{"formula": "trigonal BaTa2S6", "sg": "P-31m", "xc": "SevenNet-l3i5 (machine-learned potential)", "bulk modulus B [GPa]": 37}
{"formula": "tetragonal lanthanum digermanide", "sg": "I41/amd", "case": "at the lattice parameters of LaSi2", "xc": "MACE-MPA-0 (machine-learned potential)", "remark": "without LO-TO splitting", "top zone-centre optical mode [cm⁻¹]": 271}
{"formula": "tetragonal KNaZnTe2", "sg": "I-4m2", "xc": "HSE12", "theoretical energy band gap [eV]": 2.07}
{"formula": "trigonal Ti3C2N", "sg": "P-3m1", "xc": "HSE06", "remark": "doubtful: it includes the strain energy of another functional's geometry", "heat of formation [eV atom⁻¹]": -1.34}
{"formula": "tetragonal Fe4Ga3", "sg": "I4/mmm", "case": "at the lattice parameters of Fe4Al3", "xc": "PBEsol", "remark": "without LO-TO splitting", "top zone-centre optical mode [cm⁻¹]": 284}
{"formula": "BaCaZnS3", "sg": "Cmcm", "xc": "PBEsol", "V/N [Å3/atom]": 23.6}
{"formula": "rhombohedral LiRhSe2", "sg": "R-3m", "xc": "rSCAN", "V/N [Å3/atom]": 18.3}
{"formula": "monoclinic Sr2CaPbTe4", "sg": "P2/m", "xc": "LDA", "V/N [Å3/atom]": 33.4}